| Crystal | Symmetry | System | Method | Remark | Result |
|---|---|---|---|---|---|
| BeZnO2 | I-42d | Al-on-Zn substitution (Al_Zn), on 1 of 8 sublattice sites | RPBE | doubtful: it includes the strain energy of another functional's geometry | substitution energy E_sub -1.20 eV |
| ordered W0.75Mo0.25O3 | P4 | - | GGA-PBE | - | calculated max. energy gap near E_F 0.721 eV; calculated energy gap between occupied and unoccupied states 0.721 eV |
| MnP-type iridium monosilicide(100) | - | 11.1 Å slab | GGA-PBEsol | - | DOS near E_F (about ±0.2 eV) 0.642 states/eV per atom |
| nickel(II) bromide (NiBr2) | R-3m | two-dimensional structure, 3L | HSE03 | - | CBM depth below vacuum 4.24 eV |
| ordered Ge0.25Si0.75(100) | Fmm2 | H-passivated thin film, t = 5.8 Å | GGA-PBE | - | CBM depth below vacuum 3.44 eV |
| SnPb2SeTe2(11-20) | P-3m1 | 8.9 Å slab | MACE-MPA-0 (machine-learned potential) | - | surface energy per unit area 0.19 J/m^2 |
| FeCu5PtNi | Amm2 | - | EAM (force field) | - | B_0 137 GPa |
| ordered Sn0.25Si0.25Ge0.5(11-20) | P3m1 | H-passivated thin film, t = 8.3 Å | GGA-PBE | - | CBM depth below vacuum 3.46 eV |
| V2WC3 | P-62c | - | AM05 | doubtful: it includes the strain energy of another functional's geometry | E_form -0.17 eV per atom |
| PtNiAl3(11-20) | P3m1 | 8.3 Å slab | GGA-PBE | - | avg. NN distance r_NN 2.470 Å; distance between the top and bottom atomic planes of the slab 6.295 Å; min. internuclear distance 2.411 Å |
| CsAuO | I4/mmm | F-on-O substitution (F_O), 25% F substitution | GGA-PBEsol | - | total spin magnetic moment of the cell 1 μ_B; largest atomic spin magnetic moment 0.137 μ_B |
| delafossite LaCuO2 | - | Y-on-La substitution (Y_La), on 1 of 8 sublattice sites | GGA-PBEsol | - | lattice constant a 3.781 Å; cell parameter along the c axis 16.82 Å; average distance from the dopant site to its 6 nearest neighbors 2.306 Å; relative change in mean atomic volume -1.885 % |
| ZrTiNbN3 | Imm2 | neutral Zr vacancy (V_Zr), supercell size: 30 atoms | GGA-PBE | - | average outward displacement of the defect's nearest neighbors 0.027 Å; largest displacement of a host atom 0.192 Å |
| Si2GeSn | P3m1 | (11-20) surface, 4.1 Å film, hydrogen-capped | GGA-PBE | - | calculated smallest direct gap 3.000 eV |
| ordered Cd0.5Zn0.5S(11-20) | P3m1 | 7.9 Å slab | HSE06@PBE | - | calculated energy gap 3.21 eV |
| ScNbN2Br2 | Pmm2 | two-dimensional structure, 2L | MACE-MPA-0+D3(BJ) (machine-learned potential) | - | cleavage energy 0.28 J/m^2 |